DFT results

SrAgSi (P6$_3$/mmc, hexagonal), calcium replacing strontium, 1 of 8 replaced
functional: r2SCAN
cell length a: 4.327 Å
length of lattice vector c: 9.233 Å
average nearest-neighbor distance at the 12-coordinate dopant site: 3.370 Å
ΔV/V (per-atom volumes): -1.248 %

Y$_2$PdGe$_2$ (P4/mbm, tetragonal), neutral palladium antisite on the germanium site, 30-atom supercell, referenced to the pure elements
functional: PBEsol
defect formation energy: 0.63 eV